DFT results

Task: estimate the HSE06 hybrid DFT result for CuNi2Ti5 (I4/mmm).
Answer: computed band gap 0.00 eV

Q: What does DFT-LDA give for Ba4RhAs (P-1)?
A: The computed band gap is 0.00 eV.